{"formula": "trigonal BaZnO2 (01-12)/cubic PbS (100)", "xc": "r2SCAN+rVV10", "work of separation [J/m²]": 0.99, "shortest distance across [Å]": 2.19, "interface dipole [eV]": -0.15}
{"formula": "Pmmn Ag3Sn(100) on Pm-3m PrHg(110)", "xc": "r2SCAN+rVV10", "work of separation [J/m²]": 1.86, "shortest distance across [Å]": 2.90, "contact potential [eV]": 1.14}